Relaxed structures from a DFT study of S on O's site near the interface of amorphous HfO2 on monolayer WS2

They can include metastable forms and reference structures, such as a clean host or a free molecule. Learned potentials proposed many of the starting structures, and made any amorphous part.

A periodic cell (H8Hf46O95S33W16, charge +2), relaxed in r2SCAN+rVV10:
198
Lattice="12.6808 0 0 0 10.9819 0 0 0 19.6542" pbc="T T T"
S 1.588 1.745 1.417
S 7.887 1.746 1.42
S 4.735 1.753 1.441
S 11.08 1.751 1.403
S 12.669 4.471 1.423
S 1.568 7.234 1.414
S 7.887 7.214 1.445
S 11.069 7.199 1.405
S 0.002 9.97 1.373
S 3.173 9.988 1.43
S 9.493 9.977 1.396
S 3.163 4.504 1.453
S 6.325 4.482 1.459
S 9.495 4.459 1.455
S 4.738 7.259 1.472
S 6.319 9.989 1.458
W 12.663 0.809 2.948
W 11.097 9.054 2.94
W 3.154 0.833 3
W 6.324 0.831 3.006
W 9.49 0.823 2.95
W 1.572 3.571 2.998
W 4.74 3.577 3.014
W 7.909 3.563 3.009
W 11.085 3.56 3.003
W 3.149 6.337 3.002
W 6.318 6.316 3.024
W 9.485 6.304 2.99
W 12.668 6.31 2.976
W 1.57 9.065 2.971
W 4.739 9.075 3.023
W 7.91 9.058 2.988
S 1.533 1.723 4.527
S 11.069 1.7 4.52
S 1.554 7.245 4.55
S 11.072 7.233 4.51
S 9.523 9.965 4.5
S 12.668 9.968 4.513
S 4.744 1.742 4.564
S 7.927 1.727 4.56
S 3.151 4.518 4.556
S 6.326 4.481 4.581
S 9.501 4.48 4.572
S 12.668 4.489 4.564
S 4.732 7.24 4.586
S 7.916 7.237 4.566
S 3.135 9.986 4.567
S 6.336 9.98 4.579
H 11.431 7.942 6.702
H 8.479 9.861 6.751
S 2.91 2.628 7.026
H 8.69 3.434 7.146
H 6.294 5.405 7.216
O 11.342 10.479 7.237
Hf 10.127 0.986 7.421
O 11.394 2.406 7.383
O 6.918 6.114 7.431
O 3.181 6.547 7.446
O 12.135 7.816 7.35
O 8.369 10.576 7.395
O 1.575 1.858 7.709
O 8.577 2.802 7.876
O 5.177 3.999 7.938
O 4.346 9.7 7.938
O 1.851 9.854 7.942
O 5.223 1.119 8.004
Hf 3.182 0.452 8.206
O 1.218 4.609 8.251
Hf 3.38 4.809 8.274
Hf 12.593 6.111 8.448
Hf 6.208 10.338 8.48
O 11.206 4.702 8.581
Hf 3.152 8.158 8.574
Hf 12.584 9.669 8.57
Hf 6.486 2.672 8.684
O 7.418 8.682 8.737
Hf 0.005 2.852 8.791
O 1.18 7.623 9.102
Hf 7.066 6.688 9.28
O 10.085 0.591 9.351
O 0.148 0.843 9.39
O 7.385 0.758 9.364
O 5.005 7.29 9.353
O 9.123 6.267 9.501
O 10.705 8.743 9.578
Hf 9.018 9.768 9.554
O 7.356 4.434 9.66
Hf 9.522 4.263 9.755
O 2.985 0.397 10.162
O 3.502 5.063 10.262
O 11.198 2.977 10.441
O 12.237 6.312 10.442
O 5.624 10.33 10.414
O 5.824 2.487 10.546
O 1.011 3.28 10.638
O 0.457 9.677 10.557
O 3.039 8.25 10.671
O 8.611 2.713 10.976
O 8.479 8.348 11.006
Hf 10.186 7.149 11.081
Hf 1.028 0.602 11.218
Hf 0.809 7.852 11.218
Hf 10.152 1.417 11.29
O 6.358 6.102 11.263
Hf 4.464 6.763 11.282
O 8.71 10.805 11.341
Hf 6.763 0.836 11.424
O 10.292 5.109 11.474
Hf 6.738 4.038 11.682
Hf 3.942 10.104 11.652
Hf 2.778 3.79 11.798
Hf 12.254 4.459 11.777
O 1.456 5.341 12.07
O 11.954 0.737 12.234
O 11.643 8.065 12.18
O 5.041 8.493 12.395
O 2.056 1.974 12.481
O 4.82 4.06 12.464
O 2.104 10.254 12.479
O 4.843 0.57 12.641
Hf 8.276 9.183 12.859
O 6.883 2.296 13.008
O 1.553 7.811 13.033
O 8.142 4.587 13.082
O 9.319 7.248 13.097
O 3.715 6.387 13.214
O 7.098 10.713 13.223
O 9.735 1.589 13.274
O 12.329 3.407 13.447
O 9.992 9.718 13.539
O 12.172 6.002 13.718
O 2.683 3.991 13.834
Hf 1.732 6.013 14.105
Hf 11.13 0.299 14.182
Hf 11.078 7.83 14.174
Hf 8.501 2.91 14.302
O 5.974 5.875 14.303
Hf 4.995 7.693 14.305
Hf 5.859 0.809 14.441
Hf 1.343 2.426 14.35
O 7.144 8.207 14.389
Hf 1.606 9.397 14.383
Hf 8.023 6.179 14.456
Hf 4.596 4.415 14.573
O 12.254 9.536 14.552
O 1.769 0.421 14.825
O 3.518 8.994 14.884
O 4.669 2.355 15.137
O 9.956 6.034 15.222
Hf 11.523 4.665 15.268
O 12.422 1.598 15.438
O 1.27 7.493 15.405
O 7.442 1.676 15.518
O 10.163 3.127 15.475
O 0.887 4.463 15.461
O 7.765 4.411 15.55
O 3.355 5.741 15.588
O 5.648 10.24 15.659
O 10.129 0.438 15.854
O 9.926 8.598 15.901
O 2.207 2.479 16.258
O 5.211 7.743 16.342
O 11.945 6.469 16.442
O 7.81 6.84 16.507
Hf 7.022 8.792 16.608
O 5.232 4.35 16.658
O 1.61 9.55 16.738
Hf 1.238 0.579 16.859
Hf 3.854 9.392 16.899
Hf 11.167 1.97 17.115
O 8.028 10.426 17.145
Hf 4.191 2.336 17.16
Hf 10.125 7.01 17.165
O 11.738 3.985 17.251
Hf 0.777 7.642 17.316
O 3.305 0.415 17.409
Hf 1.151 3.886 17.425
Hf 7.161 4.968 17.366
Hf 10.197 10.077 17.414
O 12.006 0.002 17.492
Hf 7.701 1.448 17.507
Hf 3.73 5.861 17.544
O 3.042 7.791 17.857
O 5.777 1.459 17.953
O 1.555 5.831 17.951
O 11.565 8.355 17.992
O 0.455 2.101 18.108
O 7.812 3.331 18.143
O 3.195 3.878 18.131
O 9.681 1.147 18.241
O 5.624 9.316 18.168
O 9.099 5.575 18.269
O 8.903 8.431 18.278
O 5.628 6.024 18.515
H 5.821 10.164 18.595
H 9.484 4.792 18.68
H 5.779 6.843 19.005
H 8.735 8.209 19.202

A periodic cell (H8Hf46O95S33W16, charge +1, net moment 1 μB), relaxed in r2SCAN+rVV10:
198
Lattice="12.6808 0 0 0 10.9819 0 0 0 19.6542" pbc="T T T"
S 1.526 1.671 1.449
S 7.835 1.67 1.429
S 11.032 1.673 1.44
S 12.613 4.394 1.439
S 7.827 7.137 1.435
S 11.018 7.124 1.4
S 1.518 7.156 1.427
S 3.117 9.916 1.44
S 9.439 9.917 1.403
S 12.633 9.912 1.39
S 4.677 1.68 1.454
S 3.106 4.424 1.471
S 6.26 4.405 1.463
S 9.441 4.378 1.455
S 4.675 7.183 1.48
S 6.259 9.916 1.46
W 11.041 8.977 2.936
W 12.605 0.734 2.993
W 3.106 0.755 3.019
W 6.269 0.756 3.013
W 9.43 0.751 2.977
W 1.517 3.506 3.021
W 4.685 3.501 3.033
W 7.848 3.49 3.012
W 11.029 3.491 3.023
W 6.26 6.242 3.024
W 9.425 6.229 2.981
W 12.611 6.234 2.985
W 3.097 6.26 3.019
W 1.518 8.99 2.982
W 4.684 9 3.03
W 7.852 8.98 2.981
S 1.508 1.665 4.547
S 11.004 7.157 4.502
S 9.464 9.874 4.492
S 12.609 9.872 4.523
S 10.998 1.637 4.565
S 4.696 1.662 4.583
S 7.858 1.658 4.571
S 3.1 4.445 4.583
S 6.274 4.414 4.591
S 9.434 4.415 4.575
S 12.607 4.425 4.581
S 1.5 7.168 4.564
S 4.684 7.167 4.596
S 7.859 7.162 4.562
S 3.084 9.902 4.58
S 6.289 9.902 4.581
H 11.292 7.753 6.706
H 8.858 9.984 6.718
S 2.491 2.298 6.828
H 8.868 3.367 7.182
O 11.791 10.633 7.242
O 12.081 7.682 7.259
H 6.201 5.359 7.4
O 9.021 10.671 7.37
Hf 10.57 1.126 7.534
O 11.914 2.505 7.471
O 6.642 6.218 7.523
O 3.47 6.514 7.599
O 5.241 3.816 7.815
O 8.807 2.749 7.93
O 4.224 9.707 7.92
O 1.303 4.767 7.963
O 1.861 9.744 7.987
Hf 3.461 4.617 8.23
O 5.077 1.011 8.302
Hf 3.045 0.415 8.444
O 10.982 4.849 8.417
Hf 12.527 6.024 8.416
O 7.476 8.867 8.524
Hf 12.615 9.378 8.49
Hf 6.498 2.53 8.692
Hf 0.721 2.87 8.684
Hf 3.178 8.098 8.679
Hf 5.92 10.122 8.894
O 1.164 7.536 9.052
O 7.414 0.602 9.272
O 0.984 0.973 9.298
Hf 7.096 6.915 9.265
O 10.389 0.636 9.434
O 9.043 6.334 9.419
O 10.645 8.761 9.439
Hf 9.025 9.957 9.433
O 2.875 2.961 9.459
O 7.365 4.349 9.586
O 5.18 7.896 9.591
Hf 9.491 4.303 9.676
O 3.554 5.374 10.123
O 3.116 0.027 10.375
O 12.109 6.379 10.385
O 0.731 3.797 10.483
O 0.39 9.598 10.465
O 5.86 2.463 10.558
O 11.054 3.127 10.563
O 2.969 8.1 10.815
O 5.744 10.453 10.824
O 8.377 8.455 10.877
O 8.496 2.59 11.001
Hf 10.107 7.263 10.96
O 6.442 6.15 11.127
Hf 0.816 7.754 11.217
Hf 1.117 0.394 11.268
Hf 10.246 1.496 11.328
O 8.811 10.857 11.326
Hf 2.638 3.876 11.396
O 10.138 5.253 11.429
Hf 4.513 6.73 11.368
Hf 7.03 0.994 11.457
Hf 6.732 4.099 11.597
Hf 12.079 4.634 11.785
Hf 3.996 10.025 11.919
O 1.418 5.541 11.979
O 11.568 8.095 12.13
O 11.981 0.694 12.214
O 1.86 2.078 12.218
O 4.781 4.34 12.256
O 5.195 8.442 12.474
O 2.049 10.156 12.558
Hf 8.191 9.223 12.79
O 9.204 7.32 13.019
O 4.518 0.492 13.067
O 6.775 2.382 13.053
O 8.107 4.614 13.061
O 1.392 7.84 13.1
O 7.103 10.826 13.225
O 9.743 1.64 13.304
O 3.674 6.51 13.258
O 12.27 3.466 13.404
O 9.905 9.75 13.522
O 2.661 3.999 13.619
O 12.099 6.037 13.678
Hf 1.712 6.02 14.044
Hf 10.983 7.875 14.084
Hf 11.11 0.302 14.173
Hf 1.299 2.493 14.2
Hf 8.472 2.96 14.305
O 5.953 5.891 14.252
Hf 4.537 4.427 14.426
Hf 7.993 6.218 14.426
Hf 4.997 7.709 14.372
O 7.14 8.259 14.427
Hf 1.544 9.378 14.446
Hf 5.836 0.824 14.486
O 12.181 9.524 14.569
O 1.676 0.458 14.736
O 3.507 9.028 14.872
O 4.704 2.455 15.11
Hf 11.498 4.708 15.248
O 9.941 6.115 15.166
O 12.391 1.674 15.384
O 0.871 4.488 15.368
O 1.301 7.461 15.442
O 10.13 3.195 15.489
O 7.776 4.467 15.544
O 3.324 5.679 15.542
O 7.465 1.733 15.554
O 5.656 10.221 15.695
O 10.118 0.47 15.844
O 9.867 8.653 15.904
O 2.22 2.533 16.14
O 5.19 7.725 16.401
O 11.926 6.468 16.471
O 7.792 6.868 16.506
O 5.236 4.418 16.632
Hf 7.035 8.83 16.628
O 1.589 9.595 16.707
Hf 1.24 0.645 16.774
Hf 3.846 9.435 16.89
Hf 11.173 2.013 17.078
Hf 4.192 2.414 17.103
Hf 10.106 7.055 17.137
O 11.765 4.01 17.219
O 8.021 10.469 17.196
O 3.302 0.465 17.328
Hf 1.175 3.92 17.335
Hf 0.77 7.655 17.313
Hf 7.137 5.005 17.352
Hf 10.198 10.117 17.402
O 12.013 0.056 17.452
Hf 7.701 1.503 17.523
Hf 3.746 5.904 17.486
O 3.017 7.834 17.845
O 5.756 1.509 17.918
O 1.567 5.849 17.921
O 11.543 8.404 17.972
O 0.502 2.145 18.052
O 3.196 3.916 18.095
O 9.695 1.209 18.233
O 7.782 3.382 18.176
O 5.604 9.355 18.183
O 9.111 5.605 18.251
O 8.884 8.452 18.284
O 5.615 6.041 18.541
H 9.495 4.807 18.633
H 5.802 10.222 18.57
H 5.764 6.891 18.974
H 8.727 8.217 19.205

A periodic cell (H8Hf46O95S33W16), relaxed in r2SCAN+rVV10:
198
Lattice="12.6808 0 0 0 10.9819 0 0 0 19.6542" pbc="T T T"
S 1.278 1.509 1.429
S 4.438 1.52 1.429
S 7.619 1.519 1.425
S 12.372 4.243 1.442
S 2.852 4.255 1.45
S 6.029 4.251 1.443
S 1.272 7.002 1.415
S 4.439 7.02 1.45
S 7.613 6.992 1.431
S 10.786 6.978 1.416
S 2.875 9.76 1.421
S 9.207 9.774 1.433
S 12.383 9.751 1.393
S 10.79 1.528 1.458
S 9.212 4.238 1.463
S 6.032 9.756 1.451
W 2.858 0.6 2.998
W 6.036 0.602 2.989
W 9.196 0.606 3
W 12.373 0.58 2.982
W 1.274 3.333 3.012
W 4.444 3.343 3.006
W 7.612 3.34 3.006
W 10.796 3.345 3.033
W 2.858 6.098 2.989
W 6.027 6.089 3.001
W 9.197 6.083 2.997
W 12.379 6.083 2.992
W 1.282 8.833 2.971
W 4.447 8.843 3.005
W 7.614 8.828 2.987
W 10.806 8.823 2.958
S 1.25 1.485 4.544
S 4.459 1.503 4.549
S 10.784 7.005 4.535
S 9.216 9.721 4.511
S 12.383 9.722 4.524
S 7.607 1.51 4.57
S 10.781 1.49 4.581
S 2.861 4.284 4.556
S 6.026 4.264 4.57
S 9.194 4.263 4.581
S 12.386 4.269 4.583
S 1.282 7.011 4.553
S 4.444 7.008 4.565
S 7.614 7.008 4.558
S 2.854 9.749 4.56
S 6.04 9.753 4.568
H 8.962 10.041 6.717
S 2.743 2.338 6.887
H 11.285 7.463 6.908
H 8.951 3.382 7.2
O 11.876 10.652 7.267
O 11.994 2.556 7.433
O 12.132 7.525 7.368
O 9.117 10.717 7.385
H 6.293 5.381 7.452
Hf 10.664 1.161 7.56
O 6.742 6.24 7.555
O 1.488 4.808 7.72
O 3.618 6.53 7.665
O 8.89 2.762 7.947
O 5.37 3.856 7.88
O 4.299 9.734 7.898
O 1.91 9.744 7.993
O 5.186 1.021 8.334
Hf 3.559 4.612 8.276
Hf 3.121 0.433 8.41
O 10.983 4.96 8.391
Hf 12.639 9.294 8.421
Hf 0.908 2.914 8.503
O 7.568 8.898 8.533
Hf 0.042 5.866 8.621
Hf 6.6 2.541 8.706
Hf 3.241 8.136 8.664
Hf 5.987 10.129 8.915
O 1.263 7.525 9.111
O 7.504 0.602 9.311
O 1.106 1.087 9.275
Hf 7.197 6.945 9.291
O 10.453 0.687 9.463
O 9.119 6.404 9.48
O 10.712 8.808 9.45
Hf 9.093 10.002 9.452
O 7.481 4.389 9.615
O 5.294 8.007 9.6
O 2.912 3.153 9.665
Hf 9.601 4.366 9.675
O 0.53 4.275 9.98
O 3.697 5.489 10.196
O 3.18 0.151 10.391
O 0.418 9.722 10.374
O 12.183 6.545 10.532
O 5.954 2.493 10.57
O 11.119 3.156 10.641
O 3.055 8.253 10.794
O 5.778 10.51 10.842
O 8.443 8.503 10.908
O 8.554 2.608 11.043
Hf 10.208 7.324 11.001
Hf 1.175 0.508 11.216
O 6.495 6.174 11.151
Hf 0.861 7.969 11.222
Hf 4.61 6.911 11.323
Hf 10.31 1.523 11.362
O 10.241 5.309 11.437
O 8.886 10.883 11.367
Hf 7.108 1.015 11.472
Hf 2.958 3.964 11.51
Hf 6.849 4.117 11.608
Hf 12.181 4.662 11.731
Hf 4.033 10.125 11.93
O 1.511 5.358 12.037
O 1.784 2.267 12.14
O 12.05 0.725 12.237
O 11.63 8.271 12.19
O 4.896 4.194 12.34
O 5.23 8.541 12.53
O 2.034 10.187 12.505
Hf 8.262 9.252 12.817
O 9.287 7.353 13.043
O 4.517 0.574 13.121
O 6.865 2.386 13.088
O 8.209 4.63 13.079
O 1.512 7.837 13.074
O 3.753 6.492 13.162
O 7.127 10.828 13.226
O 9.812 1.659 13.341
O 12.292 3.528 13.433
O 9.95 9.795 13.588
O 2.802 3.97 13.746
O 12.175 6.103 13.668
Hf 1.808 6.031 14.032
Hf 11.062 7.905 14.12
Hf 11.185 0.325 14.185
Hf 1.332 2.553 14.189
O 6.033 5.903 14.227
Hf 8.542 2.973 14.335
Hf 8.062 6.243 14.435
Hf 5.022 7.683 14.373
O 7.187 8.272 14.436
Hf 1.608 9.409 14.424
Hf 5.905 0.849 14.499
Hf 4.659 4.415 14.495
O 12.255 9.55 14.616
O 1.72 0.502 14.704
O 3.569 9.065 14.859
O 4.799 2.458 15.189
Hf 11.569 4.739 15.213
O 9.997 6.12 15.181
O 12.45 1.718 15.401
O 0.952 4.532 15.365
O 1.384 7.495 15.417
O 10.191 3.228 15.515
O 3.468 5.812 15.503
O 7.531 1.747 15.591
O 7.812 4.485 15.553
O 5.716 10.265 15.72
O 10.191 0.499 15.859
O 9.915 8.669 15.923
O 2.27 2.554 16.155
O 11.994 6.537 16.417
O 5.252 7.758 16.395
O 7.856 6.885 16.512
O 5.296 4.465 16.644
Hf 7.097 8.849 16.621
O 1.653 9.634 16.679
Hf 1.284 0.683 16.759
Hf 3.911 9.476 16.877
Hf 11.225 2.058 17.086
Hf 4.239 2.418 17.148
Hf 10.176 7.069 17.147
O 11.833 4.066 17.203
O 8.084 10.485 17.21
O 3.348 0.492 17.341
Hf 1.235 3.953 17.333
Hf 0.836 7.699 17.285
Hf 7.205 5.032 17.369
Hf 10.26 10.144 17.405
O 12.076 0.087 17.462
Hf 3.817 5.962 17.48
Hf 7.748 1.515 17.561
O 3.078 7.882 17.836
O 1.635 5.894 17.881
O 5.803 1.53 17.972
O 11.608 8.422 17.973
O 0.547 2.184 18.052
O 3.259 3.97 18.082
O 9.749 1.236 18.237
O 7.834 3.401 18.187
O 5.665 9.371 18.174
O 9.177 5.618 18.258
O 8.95 8.459 18.288
O 5.683 6.084 18.536
H 5.864 10.228 18.58
H 9.553 4.829 18.666
H 5.844 6.914 19.003
H 8.804 8.257 19.217

A periodic cell (H8Hf46O95S33W16, charge +2), relaxed in r2SCAN+rVV10:
198
Lattice="12.6808 0 0 0 10.9819 0 0 0 19.6542" pbc="T T T"
S 0.027 10.236 1.327
S 1.627 2.015 1.351
S 4.787 2.02 1.405
S 7.921 2.014 1.421
S 11.099 2.025 1.365
S 0.002 4.747 1.374
S 3.215 4.783 1.387
S 1.594 7.502 1.361
S 4.794 7.523 1.433
S 11.084 7.468 1.389
S 3.216 10.249 1.382
S 9.513 10.239 1.38
S 6.365 10.261 1.441
S 6.384 4.744 1.454
S 9.518 4.73 1.457
S 7.92 7.481 1.457
W 0.021 1.084 2.891
W 3.191 1.102 2.943
W 9.527 1.091 2.932
W 1.609 3.85 2.921
W 0.02 6.58 2.936
W 3.186 6.609 2.945
W 1.605 9.335 2.919
W 11.13 9.33 2.914
W 6.351 1.1 2.998
W 4.773 3.844 2.973
W 7.946 3.826 3.016
W 11.122 3.83 2.975
W 6.348 6.579 3.017
W 9.517 6.57 2.992
W 4.774 9.339 2.987
W 7.944 9.329 2.988
S 1.574 2.011 4.447
S 4.747 2.017 4.541
S 11.128 1.969 4.483
S 0.041 4.756 4.516
S 3.174 4.793 4.482
S 1.595 7.516 4.499
S 11.118 7.511 4.479
S 9.57 10.246 4.491
S 0.036 10.251 4.466
S 3.164 10.26 4.518
S 7.961 1.982 4.556
S 6.34 4.739 4.567
S 9.549 4.741 4.57
S 4.747 7.506 4.555
S 7.943 7.501 4.569
S 6.354 10.246 4.564
O 2.792 3.273 6.643
H 11.511 7.919 6.593
H 8.505 9.743 6.784
H 8.71 3.324 7.188
H 6.256 5.322 7.23
O 11.409 10.395 7.239
O 12.166 7.759 7.288
O 11.413 2.298 7.421
O 3.249 6.407 7.446
O 8.409 10.456 7.433
Hf 10.166 0.872 7.456
S 2.005 2.146 7.484
O 6.881 6.026 7.455
O 8.591 2.701 7.925
O 1.908 9.652 7.927
O 5.133 0.989 8.008
O 5.148 3.858 7.988
O 4.412 9.474 7.994
Hf 3.304 4.603 8.128
Hf 3.233 0.174 8.304
O 1.091 4.649 8.253
Hf 12.469 6.083 8.468
Hf 12.639 9.511 8.523
Hf 6.234 10.232 8.499
O 11.132 4.608 8.597
Hf 3.186 7.946 8.64
Hf 6.454 2.581 8.708
Hf 12.644 2.898 8.833
O 7.421 8.582 8.753
O 1.149 7.514 9.108
O 0.468 0.854 9.275
Hf 7.048 6.596 9.303
O 10.164 0.451 9.382
O 7.365 0.688 9.354
O 5.01 7.159 9.447
O 9.097 6.162 9.528
O 10.705 8.582 9.539
Hf 9.048 9.644 9.563
O 7.328 4.322 9.667
Hf 9.477 4.155 9.776
O 3.02 0.123 10.23
O 3.433 4.932 10.187
O 5.646 10.224 10.439
O 11.148 2.879 10.459
O 12.178 6.24 10.476
O 0.42 9.582 10.515
O 5.785 2.389 10.57
O 0.915 3.338 10.669
O 3.011 8.031 10.748
O 8.558 2.597 11.005
O 8.484 8.266 11.019
Hf 10.164 7.043 11.11
Hf 1.052 0.463 11.211
Hf 0.798 7.751 11.235
Hf 10.125 1.323 11.313
O 6.411 6.005 11.289
Hf 4.467 6.504 11.337
O 8.693 10.715 11.33
Hf 6.748 0.751 11.434
O 10.241 5.008 11.506
Hf 2.696 3.745 11.735
Hf 6.723 3.948 11.691
Hf 3.966 9.913 11.703
Hf 12.207 4.425 11.833
O 1.439 5.331 12.083
O 11.946 0.629 12.194
O 11.613 8.001 12.189
O 2.025 1.891 12.414
O 4.772 4.163 12.384
O 5.099 8.329 12.383
O 2.096 10.12 12.484
O 4.83 0.425 12.666
Hf 8.262 9.109 12.87
O 6.814 2.239 13.035
O 8.118 4.502 13.102
O 9.299 7.17 13.115
O 1.476 7.731 13.075
O 7.122 10.668 13.246
O 9.726 1.516 13.29
O 3.679 6.352 13.31
O 12.316 3.31 13.458
O 9.98 9.646 13.543
O 12.13 5.905 13.707
O 2.667 3.905 13.795
Hf 1.715 5.934 14.131
Hf 11.132 0.225 14.183
Hf 11.062 7.763 14.179
Hf 1.337 2.346 14.325
Hf 8.478 2.834 14.318
O 5.956 5.807 14.327
Hf 5.007 7.642 14.318
O 7.149 8.142 14.411
Hf 1.591 9.309 14.402
Hf 5.836 0.734 14.45
Hf 8.008 6.103 14.472
Hf 4.559 4.362 14.577
O 12.237 9.462 14.572
O 1.753 0.347 14.802
O 3.52 8.942 14.874
O 4.656 2.3 15.124
O 9.939 5.959 15.236
Hf 11.501 4.586 15.282
O 12.416 1.524 15.432
O 1.28 7.411 15.435
O 7.425 1.603 15.53
O 10.142 3.052 15.486
O 0.865 4.382 15.453
O 7.751 4.337 15.568
O 3.299 5.595 15.639
O 5.646 10.16 15.666
O 10.125 0.361 15.848
O 9.911 8.527 15.902
O 2.2 2.409 16.238
O 11.936 6.399 16.44
O 5.198 7.678 16.355
O 7.793 6.773 16.521
Hf 7.014 8.727 16.626
O 5.211 4.277 16.674
O 1.604 9.479 16.739
Hf 1.229 0.509 16.845
Hf 3.845 9.314 16.906
Hf 11.159 1.895 17.115
Hf 4.178 2.267 17.156
Hf 10.116 6.943 17.167
O 8.02 10.362 17.158
O 11.728 3.91 17.258
Hf 0.771 7.567 17.338
O 3.296 0.344 17.391
Hf 1.143 3.808 17.418
Hf 7.135 4.904 17.377
Hf 10.189 10.009 17.412
Hf 7.685 1.384 17.514
O 11.998 10.915 17.489
Hf 3.702 5.767 17.581
O 5.759 1.381 17.949
O 3.027 7.711 17.861
O 1.532 5.748 17.976
O 11.563 8.289 17.988
O 0.452 2.024 18.096
O 9.669 1.091 18.235
O 7.774 3.268 18.159
O 3.171 3.779 18.154
O 9.091 5.495 18.247
O 5.612 9.252 18.185
O 8.911 8.37 18.282
O 5.599 5.977 18.523
H 5.805 10.1 18.613
H 9.479 4.71 18.652
H 5.737 6.807 19.001
H 8.726 8.161 19.207

A periodic cell (H8Hf46O95S33W16, charge +1, net moment 1 μB), relaxed in r2SCAN+rVV10:
198
Lattice="12.6808 0 0 0 10.9819 0 0 0 19.6542" pbc="T T T"
S 1.608 1.643 1.449
S 7.916 1.643 1.429
S 11.112 1.641 1.435
S 0.017 4.368 1.441
S 1.602 7.125 1.44
S 7.909 7.108 1.448
S 11.103 7.095 1.408
S 0.034 9.877 1.396
S 3.199 9.884 1.448
S 9.522 9.883 1.407
S 4.759 1.653 1.457
S 3.19 4.399 1.479
S 6.341 4.383 1.469
S 9.524 4.354 1.456
S 4.756 7.157 1.498
S 6.341 9.883 1.464
W 11.123 8.946 2.945
W 0.002 0.703 2.991
W 3.189 0.726 3.021
W 6.353 0.727 3.013
W 9.511 0.722 2.975
W 1.599 3.478 3.024
W 4.768 3.473 3.038
W 7.931 3.463 3.013
W 11.111 3.46 3.019
W 0.011 6.205 2.995
W 3.179 6.231 3.034
W 6.343 6.214 3.037
W 9.512 6.202 2.99
W 1.6 8.96 2.991
W 4.766 8.974 3.041
W 7.935 8.952 2.99
S 1.586 1.634 4.541
S 11.091 7.13 4.518
S 0.008 9.845 4.53
S 9.547 9.85 4.5
S 4.782 1.631 4.583
S 7.942 1.631 4.569
S 11.078 1.608 4.561
S 0.004 4.391 4.582
S 3.182 4.412 4.591
S 6.359 4.383 4.597
S 9.52 4.383 4.576
S 1.578 7.139 4.577
S 4.767 7.141 4.609
S 7.945 7.133 4.572
S 3.164 9.877 4.588
S 6.373 9.878 4.588
H 8.885 10.004 6.718
S 2.61 2.2 6.785
H 11.204 7.39 6.937
H 8.903 3.344 7.197
O 11.778 10.576 7.272
O 11.951 2.484 7.432
H 6.227 5.349 7.403
O 12.05 7.449 7.396
O 9.021 10.693 7.375
O 6.639 6.219 7.538
Hf 10.591 1.111 7.564
O 3.52 6.534 7.56
O 1.405 4.718 7.711
O 5.237 3.791 7.793
O 8.838 2.727 7.945
O 4.2 9.665 7.922
O 1.818 9.659 8.005
Hf 3.475 4.649 8.198
O 5.047 0.976 8.317
Hf 3.007 0.327 8.426
O 10.947 4.864 8.432
Hf 12.54 9.227 8.442
O 7.463 8.875 8.52
Hf 0.816 2.86 8.558
Hf 12.652 5.813 8.621
Hf 6.476 2.505 8.685
Hf 3.169 8.056 8.699
Hf 5.888 10.101 8.914
O 1.193 7.445 9.126
O 7.39 0.589 9.283
O 1.023 1.014 9.274
Hf 7.096 6.929 9.274
O 10.605 8.765 9.437
Hf 8.997 9.969 9.442
O 10.372 0.646 9.457
O 2.856 3.074 9.505
O 9.02 6.337 9.458
O 7.358 4.325 9.579
O 5.184 7.929 9.612
Hf 9.492 4.306 9.678
O 0.566 4.204 10.068
O 3.531 5.488 10.084
O 3.085 0.051 10.382
O 0.337 9.633 10.388
O 5.835 2.46 10.548
O 12.064 6.478 10.503
O 11.056 3.115 10.623
O 2.965 8.159 10.848
O 5.695 10.47 10.84
O 8.343 8.467 10.884
O 8.469 2.587 11.026
Hf 10.094 7.275 10.99
O 6.425 6.143 11.123
Hf 1.069 0.421 11.232
Hf 0.773 7.859 11.239
O 8.781 10.858 11.342
Hf 10.218 1.491 11.357
Hf 2.726 3.945 11.395
O 10.127 5.255 11.44
Hf 4.511 6.774 11.371
Hf 7.004 0.997 11.46
Hf 6.717 4.095 11.577
Hf 12.063 4.635 11.746
Hf 3.948 10.029 11.921
O 1.404 5.436 12.008
O 1.671 2.23 12.078
O 11.949 0.675 12.232
O 4.716 4.331 12.197
O 11.522 8.203 12.17
O 5.181 8.463 12.49
O 1.961 10.154 12.521
Hf 8.151 9.226 12.8
O 9.173 7.323 13.024
O 4.424 0.49 13.106
O 6.716 2.389 13.052
O 8.077 4.61 13.055
O 1.375 7.822 13.103
O 3.641 6.508 13.24
O 7.046 10.827 13.22
O 9.706 1.631 13.326
O 12.197 3.489 13.412
O 2.675 3.95 13.648
O 9.845 9.761 13.566
O 12.062 6.059 13.66
Hf 1.69 6.009 14.045
Hf 10.95 7.88 14.106
Hf 11.073 0.294 14.19
Hf 1.234 2.521 14.17
O 5.917 5.887 14.213
Hf 8.43 2.956 14.307
Hf 7.956 6.216 14.422
Hf 4.958 7.704 14.375
O 7.101 8.253 14.435
Hf 1.505 9.384 14.437
Hf 5.787 0.816 14.488
Hf 4.52 4.415 14.454
O 12.146 9.521 14.605
O 1.615 0.479 14.692
O 3.472 9.041 14.854
O 4.681 2.449 15.131
Hf 11.455 4.711 15.218
O 9.892 6.105 15.169
O 0.836 4.49 15.346
O 12.346 1.696 15.387
O 1.292 7.464 15.435
O 10.079 3.204 15.496
O 7.714 4.462 15.535
O 3.301 5.687 15.531
O 7.425 1.723 15.551
O 5.62 10.215 15.701
O 10.08 0.479 15.859
O 9.813 8.653 15.92
O 2.173 2.536 16.127
O 11.888 6.506 16.421
O 5.147 7.719 16.401
O 7.749 6.86 16.506
O 5.193 4.43 16.62
Hf 7.001 8.825 16.637
O 1.556 9.61 16.681
Hf 1.192 0.662 16.75
Hf 3.809 9.443 16.881
Hf 11.128 2.028 17.081
Hf 4.145 2.409 17.109
Hf 10.069 7.053 17.138
O 11.729 4.033 17.199
O 7.983 10.465 17.206
O 3.258 0.472 17.316
Hf 1.135 3.925 17.322
Hf 0.732 7.668 17.295
O 11.979 0.063 17.448
Hf 7.102 5.003 17.353
Hf 10.162 10.122 17.415
Hf 7.663 1.498 17.52
Hf 3.706 5.917 17.482
O 2.975 7.846 17.84
O 5.718 1.515 17.919
O 1.522 5.861 17.898
O 0.459 2.156 18.045
O 11.505 8.402 17.974
O 3.152 3.927 18.085
O 9.659 1.21 18.241
O 7.754 3.378 18.167
O 5.56 9.353 18.184
O 9.069 5.606 18.255
O 8.842 8.447 18.289
O 5.572 6.021 18.54
H 9.451 4.813 18.65
H 5.762 10.215 18.578
H 5.723 6.848 19.016
H 8.682 8.203 19.208
